Calculated properties

## orthorhombic NbVMoSi (niobium vanadium molybdenum silicide) (Ama2)
rev-vdW-DF2 results
density of states within about 0.4 eV of the Fermi level: 0.775 states/eV per atom